Simulation summary

AgAlCu<sub>2</sub> [P4/mmm]; r2SCAN; density of states within about 0.2 eV of the Fermi level 0.266 states/eV per atom; mean Fermi velocity 11.36 10⁵ m/s; shear modulus (Hill average) 37.72 GPa; Young's modulus (Hill average) 103.5 GPa; elastic constant C11 176.3 GPa; elastic constant C12 94.11 GPa
CoSi<sub>2</sub>Ta<sub>5</sub> [P-4m2], on the lattice of V5CoSi2; LAK; density of states within about 0.2 eV of the Fermi level 0.432 states/eV per atom
Cu<sub>2</sub>Ga<sub>4</sub>VZr [P4mm]; r2SCAN; density of states within about 0.2 eV of the Fermi level 0.511 states/eV per atom; shear modulus (Hill average) 70.08 GPa; Young's modulus (Hill average) 176.3 GPa; elastic constant C11 205.5 GPa; elastic constant C12 90.96 GPa; elastic constant C13 83.06 GPa
Al<sub>2</sub>EuPt [Cmcm]; PBEsol; density of states within about 0.2 eV of the Fermi level 1.673 states/eV per atom; spin polarisation near the Fermi level 71.57 %; largest spin moment on one atom 6.710 μB
NiPdPt<sub>5</sub>Si<sub>2</sub> [I-4m2]; AM05; density of states within about 0.2 eV of the Fermi level 0.679 states/eV per atom
C15 ZrCr2 [Fd-3m]; PBEsol; density of states within about 0.2 eV of the Fermi level 0.670 states/eV per atom
AsSe<sub>5</sub>Zr<sub>4</sub> [C2/m], +1.2% biaxial strain in the (001) plane; LDA; density of states within about 0.2 eV of the Fermi level 0.430 states/eV per atom
Ga<sub>2</sub>YZn<sub>2</sub> [I4/mmm]; PBEsol; density of states within about 0.2 eV of the Fermi level 0.226 states/eV per atom
In6Ga2N [Fm-3m]; WC (remark: doubtful); density of states within about 0.2 eV of the Fermi level 0.309 states/eV per atom
Hf<sub>5</sub>Ir<sub>4</sub>Pd [P4/mmm]; LDA; density of states within about 0.2 eV of the Fermi level 0.770 states/eV per atom
Zr2W2N3 [C2/m], +1.6% uniaxial strain along [100], other dimensions held; HSE06; density of states within about 0.2 eV of the Fermi level 0.194 states/eV per atom; energy relative to the unstrained cell 4.230 meV/atom; uniaxial stress, positive in tension 6.952 GPa
GePt<sub>2</sub> [P6<sub>3</sub>/mmc], on the lattice of Ni2Ge; SCAN; density of states within about 0.2 eV of the Fermi level 0.381 states/eV per atom